DFT results

crystal, space group, method, "constant-volume specific heat (Cv, 298 K) [J g⁻¹ K⁻¹]"
Ag₂Ga₂Se₃S, "C2, #5", DFT-r2SCAN, 0.302
Sr₆CuRu₂O₁₂ (strontium copper ruthenium oxide), "C2/m, #12", DFT-r2SCAN, 0.443
RbGeIO₆, "P312, #149", DFT-r2SCAN, 0.427
K2SrV4O12, P4/nbm, DFT-r2SCAN, 0.634
ZnAl₂SeS₃, "P1, #1", DFT-r2SCAN, 0.514
CsSmMnSe₃ (cesium samarium manganese selenide), "Cmcm, #63", r2SCAN+rVV10, 0.251
NaPr(SeO₄)₂, "P-1, #2", DFT-r2SCAN, 0.496
MgSe₂O₅ (magnesium diselenite), "Pbcn, #60", DFT-r2SCAN, 0.573
wurtzite-stannite Cu₂HgGeS₄, -, DFT-r2SCAN, 0.345
BiScO₃ (bismuth scandate), "Pnma, #62", DFT-r2SCAN, 0.343
CuAsO4, C2/m, r2SCAN+rVV10, 0.507
La₃CdAlS₇ (lanthanum cadmium aluminum sulfide), "P6₃, #173", DFT-r2SCAN, 0.352